First-principles data

formula; symmetry; theory; states at the Fermi level [per eV per atom]
L12 NbRu3; -; r2SCAN; 1.03
Lu3Ir2Hg; P4/mmm; r2SCAN; 0.42
Nb2AuSn; P4/mmm; r2SCAN; 0.43
Ba3Zn4Ge4; Immm; r2SCAN; 0.22
MgZr2Au3; P4/mmm; r2SCAN; 0.55
Ag3InGa2; Pmmn; r2SCAN; 0.31
NiMnSbO6; P-31c; r2SCAN+U; 0.41
V3W3B8; Pmm2; r2SCAN; 0.32
HfNi5As; P4/mmm; r2SCAN; 0.54
Mn2NiSb6; P-31m; r2SCAN; 0.43
YCd3; Cmcm; r2SCAN; 0.46
BaPd2In; P63/mmc; r2SCAN; 0.51